| Compound | Space group | Functional | Formation energy from the elements [eV/atom] |
|---|---|---|---|
| Hg7MgSe32Zn24 | Cm, No. 8 | HSEsol | -0.75 |
| Mg14HgFeSi8O32 | P-1 | r²SCAN+U | -2.99 |